Calculated properties

compound & symmetry & theory & result \\
\hline
UV$_{2}$Al$_{20}$ & Fd$\bar{3}$m, #227 & DFT-r2SCAN & average volume per atom 16.1 A^3/atom \\
PdPtSi$_{2}$ & P2$_{1}$/m, #11 & DFT-r2SCAN & modulus of rigidity 76 GPa; elastic modulus (E) 199 GPa \\
Zr$_{2}$S$_{3}$ & C2/m, #12 & DFT-r2SCAN & ΔE$_{f}$ -1.87 eV atom⁻¹ \\
Y$_{4}$CuTe$_{3}$ & Cmmm, #65 & r²SCAN+rVV10 & crystallographic density D$_{x}$ 6.00 g/cm³; energy above the convex hull of competing phases 50 meV atom⁻¹; atomization energy per atom 4.85 eV atom⁻¹; total DOS at the Fermi energy 0.71 per eV per atom \\
(101)-oriented Zn$_{3}$Mo$_{2}$O$_{9}$ surface & P2$_{1}$/m, #11 & DFT-r2SCAN & surface energy γ 0.44 J m-2 \\
SrAu$_{2}$Zn$_{4}$ & P4$_{2}$/mnm, #136 & DFT-r2SCAN & ΔE$_{f}$ -0.43 eV atom⁻¹ \\
pyrite-type CdSe$_{2}$ & - & r²SCAN, of the electrons alone, at long wavelengths & refraction index 2.980; Δn 0.000 \\
Y3Zr2N4 & C2/m & DFT-r2SCAN & ΔE$_{f}$ -1.73 eV atom⁻¹ \\